{"compound": "KAgReBrCl5", "space_group": "P1", "method": "GGA-PBEsol", "volume per atom [Å³/atom]": 28.2}
{"compound": "AlGa3Ge4Se4", "space_group": "Pm", "method": "rVV10", "volume per atom [Å³/atom]": 25.4}
{"compound": "H3SBr", "space_group": "R3m", "method": "rev-vdW-DF2", "volume per atom [Å³/atom]": 15.0}
{"compound": "BiPS", "space_group": "P1", "method": "r2SCAN+D3(BJ)", "remark": "doubtful: the cells may differ in a second way, such as a distortion that only some of them made, so their differences needn't come from the stated change", "volume per atom [Å³/atom]": 25.3}
{"compound": "Lu4Se3S", "space_group": "Pm-3m", "method": "GGA-PBEsol", "volume per atom [Å³/atom]": 20.7}
{"compound": "nickel vanadium oxide (NiVO4)", "space_group": "C2/m", "method": "CHGNet 0.3.0 (machine-learned potential)", "volume per atom [Å³/atom]": 11.8}
{"compound": "RbAlF2Cl2", "space_group": "P4/mmm", "method": "HSE03", "volume per atom [Å³/atom]": 19.3}
{"compound": "LaY3N4", "space_group": "Pm-3m", "method": "PET-OMat-S (machine-learned potential)", "volume per atom [Å³/atom]": 15.8}